Computed values

compound & system & method & remark & log10 of the reactive sticking coefficient at 300 °C, neglecting site blocking by the layer \\
\hline
reaction Ru(C6H6)(tmm)* → Ru(CH2C(CH)CH2)(C6H6)* + H* on Ru(0001) precovered with 12.6 O per nm² & 1.59 nm² cell, tmm: trimethylenemethane & harmonic transition-state theory on optB88-vdW//rev-vdW-DF2 & the same calculation in rev-vdW-DF2 missed its lab check on clean surfaces' barriers; the barrier may be too low, as DFT didn't follow the whole path; any barrier to entering the layer is left out & -4.4 \\
reaction Al(CH3CH(CH2)CH3)3* → Al(CH3CH(CH2)CH3)2* + CH3CH(CH2)CH3* on Al-terminated θ-CuAl2(001) precovered with 1.1 acac per nm² & 1.83 nm² cell, acac: acetylacetonate & harmonic transition-state theory on RPBE//rev-vdW-DF2 & the barrier may be too high, as the path starts above the reactants' lowest state; the layer rearranges into a higher form than its reference, and a lower one may exist; may be too fast, as any rise to the separated fragments isn't counted & -16.6 \\